{"formula": "Fe4Pt(1 1 0) surface", "sg": "I4/m, no. 87", "case": "slab thickness = 13.8 Å", "xc": "HISS", "remark": "doubtful", "electron work function [eV]": 3.5}
{"formula": "TiZrTaSe6", "case": "sheet", "xc": "HSE", "electron work function [eV]": 5.1}
{"formula": "MnFe2F8(1 0 1) surface", "sg": "I-42m, no. 121", "case": "slab thickness = 8.7 Å", "xc": "WC", "remark": "not the ground state", "electron work function [eV]": 7.1}
{"formula": "SrAgIn2(11-20) surface", "sg": "R-3m, no. 166", "case": "slab thickness = 7.0 Å", "xc": "DFT-LDA", "electron work function [eV]": 3.8}
{"formula": "Zr3Fe2Cu(1 0 1) surface", "sg": "P4/mmm, no. 123", "case": "slab thickness = 8.9 Å", "xc": "r2SCAN+rVV10", "electron work function [eV]": 3.8}
{"formula": "RhAl3(11-20) surface", "sg": "P63/mmc, no. 194", "case": "slab thickness = 10.6 Å", "xc": "optB86b-vdW", "electron work function [eV]": 4.7}
{"formula": "LaNiRuGe2", "sg": "I-4m2", "case": "(100) surface, 6.1 Å film", "xc": "GGA-PBEsol", "electron work function [eV]": 3.7}
{"formula": "Sr3NiAu", "sg": "C2/m", "case": "(110) surface, 12.0 Å film", "xc": "HSE", "electron work function [eV]": 2.6}
{"formula": "TaIrSi(0 0 1) surface", "sg": "Pnma, no. 62", "case": "slab thickness = 3.6 Å", "xc": "TASK", "electron work function [eV]": 3.9}
{"formula": "RhSn4", "sg": "P4/nbm", "case": "(101) surface, 8.5 Å film", "xc": "HSE12", "electron work function [eV]": 4.5}
{"formula": "InBiO2", "case": "(10-10) film, about 9 Å thick, orientation given in the ordered crystal's axes, with gold in place of the outermost bismuth", "xc": "HSE", "electron work function [eV]": 4.0}
{"formula": "NbMoS3Se", "case": "sheet", "xc": "r²SCAN", "remark": "doubtful", "electron work function [eV]": 6.0}
{"formula": "AgIn2Sn2(1 1 0) surface", "sg": "I4mm, no. 107", "case": "slab thickness = 11.5 Å", "xc": "r²SCAN", "electron work function [eV]": 4.0}
{"formula": "TaMnCo2", "sg": "Fm-3m", "case": "(110) surface, 8.3 Å film", "xc": "GGA-PBEsol", "electron work function [eV]": 4.6}
{"formula": "W5Ag", "case": "(010) film, approximately 14 Å thick, {100} in cubic notation, with rhenium replacing the outermost tungsten", "xc": "DFT-LDA", "electron work function [eV]": 4.3}
{"formula": "La2Zr3Zn2", "case": "(11-20) film, about 8 Å thick, orientation given in the ordered crystal's axes, with yttrium in place of the outermost lanthanum", "xc": "HSE", "electron work function [eV]": 3.6}